Q: What does DFT-r2SCAN give for Sc4Rh2CuGa (R-3m)?
A: The mean Bader charge (Sc) is 1.54 e, the mean Bader charge (Rh) is -1.95 e, the mean Bader charge (Cu) is -1.08 e and the mean Bader charge (Ga) is -1.15 e.

Q: What does DFT-r2SCAN give for InZn2La3 (P4/mmm, no. 123)?
A: The mean Bader charge (La) is 1.14 e, the mean Bader charge (Zn) is -1.13 e and the mean Bader charge (In) is -1.15 e.

Q: What does DFT-r2SCAN give for SrPd6Sn4 (P-6m2)?
A: The mean Bader charge (Sr) is 1.40 e, the mean Bader charge (Pd) is -0.52 e and the mean Bader charge (Sn) is 0.42 e.

Task: estimate the DFT-r2SCAN result for Ba3Pd4P4 (C2/m).
Answer: mean Bader charge (Ba) 1.29 e, mean Bader charge (Pd) -0.32 e and mean Bader charge (P) -0.65 e

Q: What does r2SCAN+rVV10 give for AgRbSe (P6_3/mmc, no. 194)?
A: The mean Bader charge (Rb) is 0.78 e, the mean Bader charge (Ag) is 0.14 e and the mean Bader charge (Se) is -0.92 e.

Task: estimate the DFT-r2SCAN result for Y2Ag2Se3S (Cm).
Answer: mean Bader charge (Ag) 0.29 e, mean Bader charge (Y) 2.00 e, mean Bader charge (Se) -1.12 e and mean Bader charge (S) -1.22 e

Q: What does r2SCAN+rVV10 give for C3H2F3N (P2_12_12_1, no. 19)?
A: The mean Bader charge (C) is 1.09 e, the mean Bader charge (H) is 0.15 e, the mean Bader charge (N) is -1.55 e and the mean Bader charge (F) is -0.68 e.

Q: What does DFT-r2SCAN give for CuRhZr2 (P2_1/m, no. 11)?
A: The mean Bader charge (Zr) is 1.51 e, the mean Bader charge (Rh) is -1.90 e and the mean Bader charge (Cu) is -1.12 e.

Q: What does r2SCAN+U+rVV10 give for MoCl3 (P-31c, no. 163)?
A: The mean Bader charge (Mo) is 1.74 e and the mean Bader charge (Cl) is -0.58 e.

Q: What does DFT-r2SCAN give for Y4AgS2 (Cmcm)?
A: The mean Bader charge (Y) is 1.52 e, the mean Bader charge (Ag) is -2.37 e and the mean Bader charge (S) is -1.77 e.

Q: What does r2SCAN+rVV10 give for C30H30ClNO6S (P1, no. 1)?
A: The mean Bader charge (C) is 0.15 e, the mean Bader charge (H) is 0.05 e, the mean Bader charge (O) is -1.24 e, the mean Bader charge (N) is -1.33 e, the mean Bader charge (S) is 3.09 e and the mean Bader charge (Cl) is -0.25 e.

Task: estimate the DFT-r2SCAN result for NaEuTl2 (Fm-3m).
Answer: mean Bader charge (Na) 0.78 e, mean Bader charge (Eu) 1.17 e and mean Bader charge (Tl) -0.97 e

Task: estimate the r2SCAN+rVV10 result for Bi2Cs3Br6Cl3 (P-3m1, no. 164).
Answer: mean Bader charge (Cs) 0.88 e, mean Bader charge (Bi) 1.56 e, mean Bader charge (Br) -0.60 e and mean Bader charge (Cl) -0.73 e

Task: estimate the DFT-r2SCAN result for keatite (SiO2) (P4_32_12, no. 96).
Answer: mean Bader charge (Si) 3.37 e and mean Bader charge (O) -1.69 e

Task: estimate the DFT-r2SCAN result for Ga2Co2CaB (P4/mmm, no. 123).
Answer: mean Bader charge (Ca) 1.36 e, mean Bader charge (Co) -0.27 e, mean Bader charge (Ga) -0.18 e and mean Bader charge (B) -0.48 e

Q: What does DFT-r2SCAN give for BiCo2Zr5 (I4/mcm, no. 140)?
A: The mean Bader charge (Zr) is 1.17 e, the mean Bader charge (Co) is -2.07 e and the mean Bader charge (Bi) is -1.73 e.

Task: estimate the r2SCAN+rVV10 result for NaAg3Cl6 (Cmmm).
Answer: mean Bader charge (Na) 0.90 e, mean Bader charge (Ag) 0.76 e and mean Bader charge (Cl) -0.53 e

Task: estimate the DFT-r2SCAN result for Zr4AuC2Bi (P-6m2).
Answer: mean Bader charge (Zr) 1.67 e, mean Bader charge (Au) -1.35 e, mean Bader charge (C) -2.21 e and mean Bader charge (Bi) -0.91 e

Task: estimate the DFT-r2SCAN result for AlVFe2 (P4/mmm, no. 123).
Answer: mean Bader charge (Fe) -1.44 e, mean Bader charge (V) 1.00 e and mean Bader charge (Al) 1.89 e

Q: What does r2SCAN+U give for Co8Sr8O23 (Fmm2, no. 42)?
A: The mean Bader charge (Sr) is 1.63 e, the mean Bader charge (Co) is 1.73 e and the mean Bader charge (O) is -1.17 e.

Task: estimate the r2SCAN+rVV10 result for AuK5O2 (Cmcm, no. 63).
Answer: mean Bader charge (K) 0.76 e, mean Bader charge (Au) -0.87 e and mean Bader charge (O) -1.47 e

Q: What does DFT-r2SCAN give for Na2BaCd2Sn2 (R-3m)?
A: The mean Bader charge (Na) is 0.78 e, the mean Bader charge (Ba) is 1.29 e, the mean Bader charge (Cd) is -0.27 e and the mean Bader charge (Sn) is -1.16 e.

Task: estimate the DFT-r2SCAN result for InPd2Y6 (Immm, no. 71).
Answer: mean Bader charge (Y) 1.16 e, mean Bader charge (Pd) -2.29 e and mean Bader charge (In) -2.39 e

Q: What does DFT-r2SCAN give for Rh3Co3Nb2 (Pmmm, no. 47)?
A: The mean Bader charge (Nb) is 1.35 e, the mean Bader charge (Co) is -0.13 e and the mean Bader charge (Rh) is -0.77 e.